According to RPBE at r2SCAN's lattice, C on N's site in β-Si3N4 in P63/m (charge +1, C3 symmetry) has a bond length r(C–N) in the defect centre of 1.687 angstrom.
At the r2SCAN+rVV10 level, a C atom (bonded to N and 3 C; one of 2 alike) of gaseous bis(tert-butylimido)bis(dimethylamido)tungsten (W(NtBu)2(NMe2)2) (isolated molecule) shows a C–N bond length of 1.44 angstrom and a bonded C–C distance of 1.53 angstrom.
At the HSE06 at r2SCAN's lattice level, the carbon interstitial in AlN (Cs-symmetric defect, net charge 0) (remark: the ground state's spin is unsure) shows a bond length r(C–N) in the defect centre of 1.303 angstrom.